First-principles data

Br-modified a-HfO$_2$ (O → 2 Br, 0.8 per nm²), initially bare, recoil ejection of Br from the surface, T = 0 K, cell area A = 1.19 nm², outward recoil ⊥ surface, Br bound to 2 substrate Hf atoms, height −0.40 Å relative to the topmost atom / DFT (r2SCAN) (remark: not checked against measurements; a learned potential made the glass) / energy required to fully detach neutral Br without re-optimisation of any atomic positions: 5.24 eV